Calculated properties

* amorphous SiO2 with 4.1 OH per nm² plus the O-WF5* groups left by O-H* + WF6 → O-WF5* + HF, H2 adsorbed, cell footprint 1.45 nm²: transition-state theory on r2SCAN+rVV10 (remark: not checked against measurements; one patch of a glass that a learned potential made; the reference surface relaxed to a lower form; the slab has a lower form) log10 of the prefactor of molecular desorption in s⁻¹ at 250 °C 12.5, log10(k_des/s⁻¹) for molecular desorption at 250 °C 12.9, log10(k_des/s⁻¹) for molecular desorption at 350 °C 12.8, log10(k_des/s⁻¹) for molecular desorption at 450 °C 12.8